| formula | symmetry | system | method | absolute Seebeck coefficient S(T = 600 K) at doping level N = 1e+18 cm⁻³ [μV/K] | absolute Seebeck coefficient S(T = 600 K) at doping level N = 1e+19 cm⁻³ [μV/K] | absolute Seebeck coefficient S(T = 600 K) at doping level N = 1e+20 cm⁻³ [μV/K] | absolute Seebeck coefficient S(T = 600 K) at doping level N = 1e+21 cm⁻³ [μV/K] |
|---|---|---|---|---|---|---|---|
| tetragonal PbTiO3 | P4mm | holes | HSE06+SOC | 573 | 376 | 188 | 58 |